Simulation summary

| Compound | Symmetry | Theory | Result |
|---|---|---|---|
| cubic LiScIrSb | F-43m | r²SCAN + SOC | valence-band spin splitting Δv 29 meV; SOC-induced conduction-band spin splitting 0.00 meV |
| orthorhombic K2LiGaSb2 | Ibam | r²SCAN + SOC | valence-band spin splitting Δv 0.00 meV; spin-splitting parameter α of the valence band 0.00 eV Å; SOC-induced conduction-band spin splitting 0.00 meV; spin-splitting parameter α of the conduction band 0.00 eV Å |
| monoclinic ordered MgI1.5Br0.5 | C2/m | r²SCAN + SOC | valence-band spin splitting Δv 0.00 meV; spin-splitting parameter α of the valence band 0.00 eV Å; SOC-induced conduction-band spin splitting 0.00 meV; spin-splitting parameter α of the conduction band 0.00 eV Å |
| ScSbS3 | P21/m | r²SCAN + SOC | valence-band spin splitting Δv 0.00 meV; spin-splitting parameter α of the valence band 0.00 eV Å; SOC-induced conduction-band spin splitting 0.00 meV; spin-splitting parameter α of the conduction band 0.00 eV Å |
| triclinic Si2C2H3Cl5 | P-1 | r²SCAN + SOC | valence-band spin splitting Δv 0.00 meV; spin-splitting parameter α of the valence band 0.00 eV Å; SOC-induced conduction-band spin splitting 0.00 meV; spin-splitting parameter α of the conduction band 0.00 eV Å |
| monoclinic TlIn(SeO4)2 | C2/m | r²SCAN + SOC | valence-band spin splitting Δv 0.00 meV; spin-splitting parameter α of the valence band 0.00 eV Å; SOC-induced conduction-band spin splitting 0.00 meV; spin-splitting parameter α of the conduction band 0.00 eV Å |
| monoclinic Y3CuSe6 | P2_1/m | r²SCAN + SOC | valence-band spin splitting Δv 0.00 meV; spin-splitting parameter α of the valence band 0.00 eV Å; SOC-induced conduction-band spin splitting 0.00 meV; spin-splitting parameter α of the conduction band 0.00 eV Å |
| monoclinic NH4B11O16(OH)2 | C2/c | r²SCAN + SOC | valence-band spin splitting Δv 0.00 meV; spin-splitting parameter α of the valence band 0.00 eV Å; SOC-induced conduction-band spin splitting 0.00 meV; spin-splitting parameter α of the conduction band 0.00 eV Å |
| triclinic Ag7NbS6 | P1 | r²SCAN + SOC | valence-band spin splitting Δv 12 meV; spin-splitting parameter α of the valence band 0.14 eV Å; SOC-induced conduction-band spin splitting 0.00 meV |
| cubic Cs2Mg2W3O12 | P2_13 | r²SCAN + SOC | valence-band spin splitting Δv 8 meV; SOC-induced conduction-band spin splitting 0.00 meV |
| SrAtF | P4/nmm | r²SCAN + SOC | valence-band spin splitting Δv 0.00 meV; spin-splitting parameter α of the valence band 0.00 eV Å; SOC-induced conduction-band spin splitting 0.00 meV; spin-splitting parameter α of the conduction band 0.00 eV Å |
| monoclinic Rb2Li2CeO4 | C2/m | r²SCAN + SOC | valence-band spin splitting Δv 0.00 meV; spin-splitting parameter α of the valence band 0.00 eV Å; SOC-induced conduction-band spin splitting 0.00 meV; spin-splitting parameter α of the conduction band 0.00 eV Å |
| triclinic C6H12BO4N2Br | P1 | r²SCAN + SOC | valence-band spin splitting Δv 95 meV; SOC-induced conduction-band spin splitting 0.00 meV |
| orthorhombic PbVOF5 | Pbcm | r²SCAN + SOC | valence-band spin splitting Δv 0.00 meV; spin-splitting parameter α of the valence band 0.00 eV Å; SOC-induced conduction-band spin splitting 0.00 meV; spin-splitting parameter α of the conduction band 0.00 eV Å |
| triclinic C16H12N2O | P-1 | r²SCAN + SOC | valence-band spin splitting Δv 0.00 meV; spin-splitting parameter α of the valence band 0.00 eV Å; SOC-induced conduction-band spin splitting 0.00 meV; spin-splitting parameter α of the conduction band 0.00 eV Å |
| orthorhombic YAuSnTe3 | Pnma | r²SCAN + SOC | valence-band spin splitting Δv 0.00 meV; spin-splitting parameter α of the valence band 0.00 eV Å; SOC-induced conduction-band spin splitting 0.00 meV; spin-splitting parameter α of the conduction band 0.00 eV Å |
| monoclinic K2AuI | P2_1/m | r²SCAN + SOC | valence-band spin splitting Δv 0.00 meV; spin-splitting parameter α of the valence band 0.00 eV Å; SOC-induced conduction-band spin splitting 0.00 meV; spin-splitting parameter α of the conduction band 0.00 eV Å |
| Na2Cr2O7 | P-1 | r²SCAN + SOC | valence-band spin splitting Δv 0.00 meV; spin-splitting parameter α of the valence band 0.00 eV Å; SOC-induced conduction-band spin splitting 0.00 meV; spin-splitting parameter α of the conduction band 0.00 eV Å |
| orthorhombic NaCaNbO4 | Cmcm | r²SCAN + SOC | valence-band spin splitting Δv 0.00 meV; spin-splitting parameter α of the valence band 0.00 eV Å; SOC-induced conduction-band spin splitting 0.00 meV; spin-splitting parameter α of the conduction band 0.00 eV Å |
| trigonal RbSrInCl6 | P-31c | r²SCAN + SOC | valence-band spin splitting Δv 0.00 meV; spin-splitting parameter α of the valence band 0.00 eV Å; SOC-induced conduction-band spin splitting 0.00 meV; spin-splitting parameter α of the conduction band 0.00 eV Å |
| Cs4(HSeO4)(HSO4)3 | P1 | r²SCAN + SOC | valence-band spin splitting Δv 0.00 meV; SOC-induced conduction-band spin splitting 0.00 meV |
| rhombohedral bismuth(III) iodide | R-3 | r²SCAN + SOC | valence-band spin splitting Δv 0.00 meV; spin-splitting parameter α of the valence band 0.00 eV Å; SOC-induced conduction-band spin splitting 0.00 meV; spin-splitting parameter α of the conduction band 0.00 eV Å |
| MgBe2N2 | P-3m1 | r²SCAN + SOC | valence-band spin splitting Δv 0.00 meV; spin-splitting parameter α of the valence band 0.00 eV Å; SOC-induced conduction-band spin splitting 0.00 meV; spin-splitting parameter α of the conduction band 0.00 eV Å |
| tetragonal CuInSiSe4 | I-4 | r²SCAN + SOC | valence-band spin splitting Δv 0.00 meV; spin-splitting parameter α of the valence band 0.15 eV Å; SOC-induced conduction-band spin splitting 0.00 meV |